Calculated properties

Task: estimate the SevenNet-0 (machine-learned potential) result for Ga4NbSe8 (C2/m).
Answer: shear modulus (VRH average) 13.33 GPa, VRH-averaged elastic modulus E 35.45 GPa, Voigt-Reuss-Hill Poisson ratio ν_VRH 0.330, aggregate compressional wave velocity VP 3.225 km s⁻¹, transverse acoustic velocity vT in polycrystalline form 1.624 km s⁻¹ and Debye characteristic temperature from elastic data 184.5 K

Q: What does PET-OMat-S (machine-learned potential) give for PbGe3C2 (P3m1)?
A: The shear modulus (VRH average) is 44.21 GPa, the VRH-averaged elastic modulus E is 110.8 GPa, the C11 is 129.6 GPa, the C12 is 49.38 GPa, the C13 is 36.93 GPa and the C33 is 168.7 GPa.